Computed values

formula & symmetry & method & theoretical energy band gap [eV] \\
\hline
Ca$_2$TiO$_4$ & Pbca & DD-r²SCANH & 4.73 \\